With r²SCAN+rVV10, we obtain for an inhibitor layer of trichloro(propyl)silane (bound by Si(nPr)Cl3 → SiC3H7Cl2* + Cl*) on bare Cu(111) surface (1.48 nm² periodic slab, molecular surface concentration 0.7 nm⁻²) a surface work function of 4.71 eV.

Calculations on baddeleyite-type (P21/c) Hf₀.₅Zr₀.₅O₂ with 4.69% of O sites left empty and no charge compensation of the vacancies (cell and ions relaxed to zero stress, single Hf₁₆Zr₁₆O₆₁ SQS cell) with r²SCAN+rVV10 yield a monoclinic cell angle of 98.9 deg and a volume per cation site of 34.35 Å^3.

Calculations on SiGe (space group F-43m) doped with 7.3×10²⁰ cm⁻³ Al occupying 3.12% of the Ge sublattice (ordered alloy supercell, periodic charge-neutral doping, pristine r2SCAN lattice constants, SOC not included) with LAK on r²SCAN geometries (remark: not checked against measurements) yield a band velocity at the Fermi surface normalized to the undoped band's (corrected for the dopant array's band folding) of 0.98, a spectral weight of the unfolded band at the Fermi surface of 92 %, a projection of the band onto Al atoms at the Fermi surface of 2.9 % and a band weight on replaced host atom (undoped, at FS) of 1.8 %.

With RPBE-D3//r²SCAN+rVV10, we obtain for Ti(OMe)4 adsorbed on amorphous Al2O3 with 7.2 OH per nm² (intact molecule, surface coverage 0.90 nm^-2) (remark: not checked against measurements; one small patch, and a learned potential made the glass; counts from the monomer, though the vapour can be largely dimers; the surface is metastable, as it has a lower form) an E_slab+ads − E_slab − E_ads,free of -1.74 eV.

With PBEsol, we obtain for the band of the umbrella of CH3 bonded to N (one mode per cell) at the reacting site after the step Si-H* + Hf(NEtMe)4 → Si-NEtMe* + HfH(NEtMe)3 on Si(100)-(2×1), with one H on each dimer atom (1.2 nm² cell) (remark: not checked against measurements; the product may have lower forms; rough, from few k-points) a total in-plane IR intensity per cell (both components added) of 15 km/mol.

Calculations on the gas-phase dissociative ionization e⁻ + Ir(CO)(NH3) → Ir(NH3)⁺ + CO + 2 e⁻ with ωB97M-V//ωB97X-D3(BJ) (remark: not checked against measurements; unsure, as CCSD(T) disagrees) yield a reaction threshold energy from thermochemistry at 0 K of 9.98 eV.

Calculations on initially bare cubic TaN(100), after replacing 1.3 N per nm² by 3 Cl each (0.77 nm² cell) with rev-vdW-DF2//r²SCAN+rVV10 (remark: r2SCAN+rVV10's magnetism here may be an artefact; the starting surface has a lower form) yield a work function (WF) of 5.17 eV and a change in work function from the unmodified surface of 1.66 eV.

Calculations on the gas-phase reaction HN(CH3)2 + Si(OH)(OSiH3)3 → H2O + Si(OSiH3)3(N(CH3)2) (second reactant: a molecular model of a lone silanol; surface modeled: silica) with transition-state theory with Eckart tunneling on r²SCAN-D4//ωB97X-D3(BJ) (remark: not checked against measurements) yield a log10(k∞/cm³ molecule⁻¹ s⁻¹) at 100 °C of -30.7, a log10(k∞/cm³ molecule⁻¹ s⁻¹) at 200 °C of -27.8, a log10(k∞/cm³ molecule⁻¹ s⁻¹) at 300 °C of -25.9 and a log10(k∞/cm³ molecule⁻¹ s⁻¹) at 400 °C of -24.5.

With optB88-vdW//rev-vdW-DF2, we obtain for the reaction RuCl2(CO)3* + BH2* → RuCl(CO)3* + BH2Cl* on Ru(0001) (remark: this method puts whole depositions too far uphill) an energy change of the surface reaction, each species adsorbed on its own of -0.36 eV.

With LAK, we obtain for the O site occupied by Cl in a stack of amorphous Al₂O₃ between two Mo(110) contacts with an extra 6.2 O per nm² (in a-Al₂O₃, 8.7 Å from the outermost atomic plane of the electrode at interface 1, coordinated by 3 Al, 8.9×10¹³ cm⁻²) (remark: one site in one model; includes a wider rearrangement of the stack; a lone defect's would differ; not checked against measurements) an E_form (EF = electrode Fermi level, μ referenced to molecular Cl₂ and O₂) of 4.55 eV.

With r²SCAN+rVV10 with HSE06 band edges + a hydrogenic model with r²SCAN's band mass, we obtain for interstitial Cu in zinc-blende InSb [F-43m] (in the growth that favours it most, with chemical potentials relative to the elements of 0 eV for Cu) (remark: an unsure finite-size correction; a lower state may be missing; not checked against measurements) a formation energy in the 0 charge state with the Fermi level at the valence band maximum of 1.17 eV.

With r²SCAN, we obtain for an O atom (bonded to 2 In, 1 Ga and 1 Zn; 3.65 Å from the defect) at interstitial H (charge -1; as a hydroxyl; nearest metals Zn at 2.7 Å, Ga at 2.7 Å, Zn at 2.7 Å, In at 2.8 Å and In at 3.0 Å) in amorphous In-Ga-Zn oxide (In:Ga:Zn = 4:2:3) (remark: not checked against measurements; a learned potential made the glass; metals trap two of the electrons, and in HSE06 such forms are almost never as stable as charge +1; includes a lasting rearrangement of the glass; without the cell's charged background, about 0.2 eV higher per unit of positive charge; with the core hole its sign may differ) an O 1s BE shift (initial state only) vs. mean O BE of the defect-free film of 0.17 eV and an initial-state ΔBE(O 1s) vs. the same atom without the defect of -0.02 eV.

Calculations on the (101)[010] symmetric tilt grain boundary in θ-CuAl2 with r²SCAN + Landauer transport (remark: this method missed its lab check on pure metals' clean boundaries; a lower structure of the clean boundary exists) yield an area-normalized resistance of 0.670 fΩ m², an average probability of electron reflection of 39.5 % and a ballistic Landauer conductance per unit area of 0.5904 ×10¹⁵ S/m².

With PBE0-D3(BJ)//ωB97X-D3(BJ), we obtain for the gas-phase silylation WOF4 + SiH4 → WO(SiH3)F3 + HF (remark: not checked against measurements) a ΔH of reaction at 298 K of 116.9 kJ mol⁻¹.

Calculations on the etch step *IrF4 + *F → IrF5(g) (the Ir is an adatom, and takes F from the terrace) on Ir(111) with 3.9 F per nm² on its terrace (1.02 nm² cell) with r²SCAN+rVV10 yield a ZPE correction to the activation energy of -0.03 eV.

Calculations on monoclinic Hf₀.₅Zr₀.₅O₂, space group P21/c, doped with bismuth (12.5% of cation sites) and containing 3.12% compensating oxygen vacancies (cell and ions relaxed to zero stress, single Hf₁₄Zr₁₄Bi₄O₆₂ SQS cell) with PBEsol (remark: not checked against measurements) yield a total energy difference with respect to the polar Pca2_1 polymorph of -22.9 meV per formula unit.

With transition-state theory on HSE06-D3(BJ)//r²SCAN+rVV10, we obtain for the reaction O-H* + HBpin → O-B(pin)* + H2 (HBpin = pinacolborane) on methylated a-SiO₂ (SiOCH model) with 2.8 Si-CH₃ and 1.4 OH per nm² (surface cell area 1.45 nm², p = 10 Pa) (remark: r2SCAN+rVV10 missed its lab check on sticking probabilities; one patch of a glass that a learned potential made; the slab may have a lower form) an Arrhenius activation energy for reaction from the adsorbed state (250 °C) of 1.61 eV, a log10 of the forward rate constant from the adsorbed state (s⁻¹) at 250 °C of -3.0, a log10 of the rate constant of the reverse reaction in s⁻¹ at 250 °C of -11.9 and a log10 of the reactive uptake coefficient at 250 °C of -13.6.

Calculations on the gas-phase dissociative electron attachment e⁻ + Me2S → CH3SCH2 + H⁻ (parent molecule: dimethyl sulfide) with B2GP-PLYP-D3(BJ)//ωB97X-D3(BJ) (remark: not checked against measurements) yield a reaction threshold energy from thermochemistry at 0 K of 3.37 eV.

Calculations on Rh (rhodium metal) [Fm3̄m, No. 225] (under uniaxial tension along [210], all other stress components relaxed) with PBEsol yield a true tensile stress σ at ε = 12.5% of 23.4 GPa.

With LDA, we obtain for zb-ZnO:Be with Be on 8.33% of cation sites (cell and ions relaxed to zero stress, single Zn₄₄Be₄O₄₈ SQS cell) (remark: not checked against measurements) a relative energy (wurtzite phase = 0) of 11.3 meV per formula unit.

Calculations on the (Sn_Hf + V_Hf) complex in monoclinic hafnia (lowest-energy structure on the migration pathway) with r²SCAN (remark: a rival form or path lies close; an unsure charge correction; not checked against measurements) yield a relaxation volume at charge -4, Fermi level at the top of the valence band of 11.7 Å^3 and a relaxation volume for q = -4, EF at the CBM of 8.2 Å^3.

With HISS, we obtain for an O vacancy near the interface between monoclinic HfO₂(001) and amorphous SiO₂, HfO₂ on top (1.7 Å into the monoclinic HfO2 from interface 2, at a site bonded to 3 Hf, Fermi level at the VBM of monoclinic HfO2, against O2 molecules) (remark: one site in one model; not converged with the cell's size; not checked against measurements) a defect formation energy in charge state +2 of -2.48 eV.

With r²SCAN ΔSCF on r²SCAN+rVV10 geometries, we obtain for a C atom (bonded to H and 2 O) of intact adsorbed HCOOH on pristine Co(0001) (surface concentration Γ = 1.19 nm⁻²) (remark: not checked against measurements) a shift in carbon 1s binding energy, after addition of the substrate's work function before adsorption, from that of carbon bonded to H and 2 O in HCOOH vapour of -3.43 eV, an initial-state part of the C 1s shift (relative to C bonded to H and 2 O in gaseous HCOOH, after adding the adsorbate-free surface's work function) of 1.27 eV and a final-state (screening) part of the C 1s shift (relative to C bonded to H and 2 O in gaseous HCOOH, after adding the adsorbate-free surface's work function) of -4.70 eV.

With ωB97X-D3(BJ), we obtain for gaseous Ge(NHMe)(NEtMe) (name: (ethylmethylamido)(methylamido)germanium) a Ge partial atomic charge (Hirshfeld) of 0.23 e, a Hirshfeld charge on the methylamido ligand of -0.12 e and a q_Hirshfeld(NEtMe) of -0.11 e.

With rev-vdW-DF2, we obtain for adsorbed CH₃F on the clean (001) surface of C54-TiSi₂ (intact molecule, surface coverage 0.64 nm^-2) (remark: not checked against measurements; the thin slab distorts; the surface is metastable, as it has a lower form) an E_slab+ads − E_slab − E_ads,free of -0.62 eV.

Calculations on a Zn atom (bonded to 3 O; to 4 O without the defect; 2.91 Å from the defect) at an O vacancy holding two H (charge +2; as one H on metal and a hydroxyl; the missing O was bonded to 2 In and 2 Zn; nearest metals Zn at 1.8 Å, In at 2.1 Å, In at 2.4 Å, Zn at 3.0 Å and Ga at 3.4 Å) in amorphous indium gallium zinc oxide with an atomic ratio of In:Ga:Zn = 1:1:2 with r²SCAN (remark: such values missed their lab check; a learned potential made the glass) yield a ⁶⁷Zn quadrupole coupling constant (C_Q) of 54.9 MHz and a quadrupolar asymmetry of 0.15.

With r²SCAN-D4/SMD//B3LYP-D4, we obtain for HF-assisted hydrolysis of the Ge–Ge bond in the germanium cluster model Ge(GeH₃)(OH)₂-GeH₃ in aqueous solution (adduct-free direct pathway, 1 M etchant, 3 added explicit waters) (remark: this method missed its lab check; the change with temperature is unreliable; ωB97M-V's barriers for Ge and SiGe are far above those from measured etch rates) a log10 of the Eyring rate constant per bond (s⁻¹) at 80 °C and 1 M etchant of -8.1.

Calculations on Si-O bond breaking by H₂F₃⁻ in the water-solvated Si(CH₃)(OH)₂-OSiH₃ cluster model of a low-permittivity organosilicate (with 3 extra explicit water molecules and 1 M etchant, via an associative route) with r²SCAN-D4/SMD//B3LYP-D4 (remark: this method missed its lab check) yield a free energy of activation ΔG_act (25 °C, max. rise from reactants or any prior minimum) of 51.6 kJ mol⁻¹ and a log10 of the Eyring rate constant per bond (s⁻¹) at 25 °C and 1 M etchant of 3.8.

Calculations on a Co atom (bonded to 4 C, and to N and Ti of the surface) of intact adsorbed CoCp(CO)2 on bare (100) face of TiN (surface concentration Γ = 0.86 nm⁻²) with r²SCAN on r²SCAN+rVV10 geometries (remark: partly dissociated, with a bond stretched by over 18%) yield a ground-state partial charge on Co from Bader analysis of 0.39 e, a QTAIM charge of Co in the presence of the core hole, including the hole's charge of 0.31 e and a Bader electron gain ΔN of the adsorbate in response to core ionization (overestimates the transferred charge) of 0.82.

With r²SCAN, we obtain for Ti on Ta's site in Ta [Im-3m] (remark: the same calculation in PBEsol missed its lab check) a V_rel of -1.0 Å^3, a rate of change of formation energy with (110) in-plane biaxial tensile strain of 12 meV/% and a dE_f/dε (uniaxial stress ∥ [100], tensile ε > 0) of 3 meV/%.

With harmonic transition-state theory on RPBE//rev-vdW-DF2, we obtain for the reaction Pt(MeCp)(CH3)3* → Pt(CH3)3* + (MeCp)* on Pt(111) a common logarithm of the rate constant of the back reaction in s⁻¹ per site, at 300 °C and unit coverages of -6.6 and a log10 γ at 300 °C, γ = reaction probability per gas-surface collision of -13.6.

With r²SCAN+rVV10, we obtain for the reaction O-H* + Hf(NMe2)4 → O-Hf(NMe2)3* + HNMe2 (Hf(NMe2)4 = tetrakis(dimethylamido)hafnium) on amorphous Ta₂O₅ film surface with an areal OH density of 4.7/nm² (lateral cell area: 1.27 nm²) (remark: not checked against measurements; one patch of a glass that a learned potential made; the slab has a lower form) a reaction energy with the products still adsorbed, referenced to the separated reactants of -2.66 eV, a reaction energy including product desorption, relative to the separated reactants of -1.81 eV and a desorption energy E_des of the gas-phase product of 0.85 eV.